Simulation summary

A neutral selenium vacancy defect (site 1 of 2) in SnPb<sub>4</sub>Se<sub>2</sub>Te<sub>3</sub> in Imm2, orthorhombic (30-atom cell, from the pure elements) was studied in HSE06 hybrid DFT, where its E<sub>form</sub> equals 2.45 eV.
A neutral tungsten-on-iridium antisite defect (next to 12 Ir) in Ir<sub>7</sub>W in Fm-3m, cubic (32-atom cell, W-rich) was studied in GGA-PBEsol (remark: doubtful), where its E<sub>form</sub> equals -1.22 eV.